Computed values

dissociation of adsorbed (CH3)2NNH2 into adsorbed CH3N(CH2)NH2 and H on Ni(111); optB88-vdW//rev-vdW-DF2 (remark: not checked against measurements); reaction energy for separately adsorbed reactants and products -0.01 eV
*CH2C(CH2)N → *CH2CN + *CH2 on the Al-terminated (100) facet of NiAl; rev-vdW-DF2 (remark: not checked against measurements); reaction energy for separately adsorbed reactants and products 0.60 eV